Formula  Space group  Method  Average electron effective mass [m0]
Mg2Cd2Zn2Se5S  C2  GGA-PBEsol  0.12